Calculated properties

| Compound | Space group | Theory | Bulk modulus [GPa] |
|---|---|---|---|
| La2NiSnO6 | #14 | PBE | 140 |